Q: What does r2SCAN+rVV10 give for the reaction Mo(PhEt)2 → C16H19Mo* + H* (by C-H scission; Mo(PhEt)2 = bis(ethylbenzene)molybdenum) at a full inhibitor layer of (dimethylamino)trimethylsilane (bound by SiMe3(NMe2) → SiC5H14N* + ½ H2; 2.0 per nm²), less one molecule per cell, on bare Mo(110) (1.54 nm² cell)?
A: The Bader charge of the reacting Mo atom at the transition state is 0.30 e, the Bader charge of the reacting C atom at the transition state is -0.39 e and the Bader charge of the reacting H atom at the transition state is -0.17 e.

Task: estimate the r2SCAN+rVV10 result for the reaction Mo(PhEt)(PhEt·H)* + H2 → Mo(PhEt·H)(H2)* + PhEt (with the co-reactant's H-H bond parted) on amorphous SiO2 with 4.1 OH per nm², carrying the product of O-H* + Mo(PhEt)2 → O-Mo(PhEt)(PhEt·H)* (1.45 nm² cell) (remark: one patch of a glass that a learned potential made; the precursor's own reaction is doubtful; the slab has a lower form).
Answer: Bader charge of the reacting Mo atom at the transition state 1.43 e